Simulation summary

According to transition-state theory on ωB97M-V//r²SCAN+rVV10, trimethylgallium adsorbed on a full inhibitor layer of (dimethylamino)trimethylsilane (bound by SiMe3(NMe2) + H* → SiC3H9* + C2H7N; 2.5 per nm²) on a-HfO$_{2}$ (6.7 OH/nm²) (1.19 nm² cell) (remark: not checked against measurements; one patch of a glass that a learned potential made; with estimated vibrations) has a log10 of the rate constant for non-dissociative desorption in s⁻¹ at 150 °C of 10.1 and a log10 of the rate constant for non-dissociative desorption in s⁻¹ at 250 °C of 12.1.